Relaxed structures from a DFT study of Si on In's site next to Ti on In's site in In2O3 (Ia-3); on the In site with 6 O at 2.13 to 2.23 Å

They can include metastable forms, forms that only their symmetry keeps from distorting, and reference structures, such as a clean host or a free molecule. Many lattices were held, and may come from another functional. Learned potentials proposed many of the starting structures, and made any amorphous part.

A supercell with the defect (62 In, 96 O, 1 Si and 1 Ti atoms, charge +2), relaxed in r2SCAN:
160
Lattice="0 -10.157 -10.157 0 -10.157 10.157 -10.157 0 10.157" pbc="T T T"
In -2.216 -10.161 -7.616
In -0.004 -7.618 -7.281
O -1.003 -11.639 -6.388
O -1.429 -8.84 -6.056
In -0.001 -10.187 -5.09
In -2.576 -12.383 -5.027
O -3.635 -8.819 -4.1
O -4.114 -11.562 -3.691
O -1.359 -11.245 -3.656
O -0.975 -6.5 -3.734
O -1.701 -14.175 -3.573
In -0.053 -12.726 -2.791
Si -2.513 -15.211 -2.515
In -2.871 -10.167 -2.541
In -2.206 -5.077 -2.541
In -5.057 -12.702 -2.189
O -3.554 -14.314 -1.537
O -1.677 -16.177 -1.406
O -6.385 -11.136 -1.416
O -1.339 -9.219 -1.438
O -0.967 -3.657 -1.351
O -4.106 -8.786 -1.338
O -1.046 -13.435 -1.02
O -1.423 -6.434 -0.969
O -3.57 -11.637 -0.886
In -5.015 -15.232 -0.013
In -0.068 -15.167 -0.048
Ti -2.478 -12.937 0.039
In -7.614 -12.357 0.003
In -5.085 -10.16 0.02
In -2.543 -7.965 0.001
In -2.536 -2.87 -0.005
O -3.589 -16.545 0.945
O -1.57 -11.552 0.946
O -6.522 -8.817 0.974
O -3.671 -6.426 0.986
O -1.423 -1.31 0.969
O -3.952 -13.701 1.18
O -1.002 -18.839 1.308
O -6.041 -11.596 1.337
O -0.976 -8.771 1.325
O -1.385 -14.226 1.403
O -8.823 -11.126 1.426
O -3.752 -9.186 1.427
O -6.443 -6.053 1.43
O -1.336 -4.093 1.402
O -4.108 -3.656 1.359
In -5.089 -7.608 2.215
In -0.003 -2.543 2.203
In -2.851 -15.231 2.548
In -7.285 -10.155 2.543
In -2.864 -5.076 2.526
In -2.223 -10.149 2.554
In -5.066 -12.689 2.855
In -5.082 -2.533 2.883
O -6.419 -14.244 3.624
O -8.83 -9.187 3.646
O -1.32 -6.029 3.617
O -4.103 -16.647 3.717
O -1.328 -16.208 3.661
O -0.982 -11.59 3.712
O -3.752 -11.124 3.662
O -6.05 -8.723 3.743
O -6.398 -4.11 3.656
O -3.746 -0.984 3.677
O -9.231 -13.841 3.778
O -4.086 -6.496 3.796
O -3.667 -13.889 4.055
O -6.517 -11.492 4.104
O -1.421 -8.837 4.076
O -8.714 -6.42 4.101
O -3.596 -3.753 4.15
In -5.079 -20.302 5.079
In -2.538 -17.436 5.077
In -5.101 -15.235 5.066
In -7.649 -13.025 5.071
In -2.544 -12.353 5.076
In -5.093 -10.155 5.081
In -7.616 -7.956 5.079
In -2.496 -7.291 5.063
In -10.146 -5.085 5.09
In -5.053 -5.065 5.083
In -7.607 -2.887 5.08
O -1.426 -13.888 6.038
O -6.526 -16.566 6.058
O -8.771 -11.52 6.067
O -3.671 -8.764 6.053
O -6.418 -6.424 6.051
O -0.867 -6.676 6.235
O -6.095 -13.806 6.407
O -4.109 -11.571 6.415
O -9.202 -8.743 6.404
O -6.01 -3.664 6.428
O -6.395 -19.344 6.514
O -3.755 -16.2 6.495
O -8.916 -14.254 6.543
O -1.339 -11.104 6.51
O -6.429 -9.184 6.505
O -8.792 -4.12 6.506
O -3.566 -5.948 6.688
In -5.083 -17.774 7.288
In -5.076 -7.633 7.29
In -7.303 -15.233 7.62
In -7.965 -10.164 7.608
In -2.878 -10.138 7.613
In -7.249 -5.079 7.62
In -10.15 -17.741 7.863
In -5.085 -12.697 7.949
In -10.15 -7.617 7.954
O -8.911 -16.173 8.731
O -3.749 -14.265 8.738
O -6.417 -11.134 8.728
O -1.354 -9.035 8.723
O -8.792 -6.041 8.726
O -6.09 -16.67 8.824
O -9.176 -11.57 8.818
O -4.12 -8.74 8.821
O -6.005 -6.482 8.815
O -9.181 -1.407 8.822
O -8.753 -18.944 9.164
O -6.519 -13.905 9.18
O -3.641 -11.485 9.18
O -8.73 -8.809 9.176
O -6.412 -3.733 9.201
In -10.153 -10.157 10.146
In -2.573 -7.935 10.124
In -7.603 -7.271 10.148
In -10.15 -5.078 10.148
In -10.154 -20.277 10.158
In -7.659 -17.426 10.17
In -5.093 -15.235 10.162
In -7.624 -12.358 10.153
In -5.089 -10.169 10.162
O -8.757 -13.894 11.109
O -6.513 -8.816 11.128
O -8.717 -3.74 11.132
O -9.268 -16.619 11.46
O -6.074 -11.587 11.5
O -9.174 -6.509 11.48
O -8.869 -11.137 11.58
O -3.751 -9.176 11.579
O -6.369 -6.027 11.565
In -10.152 -12.714 12.368
In -5.083 -7.621 12.357
In -7.97 -15.228 12.687
In -7.289 -10.163 12.693
In -7.95 -5.087 12.687
In -10.144 -7.628 13.019
O -8.819 -9.197 13.795
O -9.178 -13.821 13.897
O -6.046 -8.733 13.895
O -8.694 -6.432 14.235
O -6.503 -11.496 14.271
In -10.146 -10.165 15.224
In -7.609 -7.971 15.229
In -10.139 -5.159 15.268
O -8.732 -11.519 16.207
O -9.139 -8.78 16.566
In -10.151 -12.695 17.432
In -7.942 -10.162 17.776
